Computed values

At the mBEEF level, O₆RuScSr₂ (space group #225) (remark: not the ground state) shows a formation energy of -2.75 eV/atom. According to LDA, ordered In<sub>0.25</sub>Ga<sub>0.25</sub>Al<sub>0.5</sub>As<sub>0.5</sub>Sb<sub>0.5</sub> (space group P2, no. 3) (remark: doubtful: it includes the strain energy of another functional's geometry) has a formation energy of -0.20 eV/atom. According to r2SCAN, CaNiSn<sub>2</sub>Ge (space group I4mm, no. 107) has a formation energy of -0.39 eV/atom. According to PBEsol, Na<sub>2</sub>Fe<sub>2</sub>OTe<sub>2</sub> (space group I4/mmm, no. 139) has a formation energy of -0.55 eV/atom. At the rMS-RPBEl level, YHfN (space group P-6m2, no. 187) shows a formation energy of -0.95 eV/atom. According to optB86b-vdW, Na6TePo2 (space group Immm) (remark: doubtful: it includes the strain energy of another functional's geometry) has a formation energy of -0.85 eV/atom. At the PBEsol level, RbAlC<sub>2</sub>O<sub>6</sub> (space group R-3, no. 148) shows a formation energy of -2.01 eV/atom. At the PBEsol level, CuSiAsS (space group R3m, no. 160) shows a formation energy of -0.30 eV/atom.